Calculated properties

Formula & Symmetry & Case & Theory & Remark & Maximum zone-center phonon frequency (no LO-TO splitting) [1/cm] & experiment \\
\hline
Al2GaInN12Sc8 & #2 & -4.5% biaxial strain parallel to (001), zero out-of-plane strain & PBE & without LO-TO splitting & 766 & - \\
thallous chloride & #63 & +1% biaxial strain parallel to (100), zero out-of-plane strain & PBEsol & without LO-TO splitting & 106 & - \\
cubic rubidium germanium tribromide & - & - & PBE+D3(BJ) & without LO-TO splitting & 81 & - \\
HfO8Sn3 & #21 & lattice fixed to that of HfTi3O8 & PBEsol & without LO-TO splitting & 944 & - \\
Al2NP & R3m & -2% biaxial strain in the (0001) plane & PET-OMat-S+D3(BJ) (machine-learned potential) & without LO-TO splitting & 663 & - \\
ordered Ge0.5Si0.5O2 & #65 & - & PBEsol & without LO-TO splitting & 872 & - \\
hexagonal close-packed elemental magnesium & - & - & r2SCAN & without LO-TO splitting & 265 & highest zone-centre phonon = 7.23 THz (hcp, 290 K, Γ3+ mode, from force-constant fit to measured phonon data) \\
Ge3Pd2Pt4 & #38 & - & PET-OMat-S (machine-learned potential) & without LO-TO splitting & 236 & - \\
NiW & #123 & under biaxial strain of -3.6% in the (001) plane & PET-OMat-S (machine-learned potential) & without LO-TO splitting & 231 & - \\
pyrochlore lutetium hafnate & #227 & - & PBE & without LO-TO splitting & 793 & - \\
Ag2Pb3 & P-3m1 & - & PET-OMat-S (machine-learned potential) & without LO-TO splitting & 89 & - \\
1T-HfSe2 & P-3m1 & - & PBE+D3(BJ) & without LO-TO splitting & 220 & - \\
ordered Mg0.75Zn0.25O & #166 & - & PBE & without LO-TO splitting & 630 & - \\
ordered Ge0.875Si0.125 & #25 & +3% biaxial strain parallel to (100), zero out-of-plane strain & Tersoff (force field) & without LO-TO splitting & 391 & - \\
titanium(IV) oxide-II & - & [001] axis strained by +1.6%, remaining dimensions unchanged & PBE & without LO-TO splitting & 771 & unstrained TiO2 (rutile, P42/mnm): highest zone-centre phonon = 826 cm⁻¹ (single crystal, B2g mode) \\
ordered In0.5Ga0.5S & #187 & - & PBE+D4 & without LO-TO splitting & 349 & - \\